Task: estimate the rev-vdW-DF2 result for a 5-layer stack of BN in Ab Ba Ac Cb Bc stacking (stacking listed bottom to top, anions in uppercase) (remark: not checked against measurements).
Answer: lattice constant (fixed at the monolayer value) 2.509 Å, binding energy per interface between layers 21.23 meV/Å², electrostatic potential step Δφ across the slab (vacuum above minus below) 284.2 mV and perpendicular 2D polarization P⊥ (positive from bottom to top) 2.516 pC/m